Calculated properties

electron-impact ion-pair formation from gas-phase Mg(O2CH) giving Mg⁺ + O2CH⁻ by B2GP-PLYP-D3(BJ)//ωB97X-D3(BJ) (remark: not checked against measurements) -> thermodynamic threshold energy at 0 K 7.81 eV
a-SiO2 (4.1 OH/nm²), bis(ethylcyclopentadienyl)ruthenium adsorbed on a full inhibitor layer of butanoic acid (bound by nPrCOOH + OH* → C4H7O2* + H2O; 3.4 per nm²), less one molecule per cell,, 1.45 nm² cell by HSE06-D3(BJ)//r2SCAN+rVV10 (remark: not checked against measurements; one patch of a glass that a learned potential made; the slab has a lower form) -> ΔE_ads for the molecularly adsorbed state (negative = stable) -0.79 eV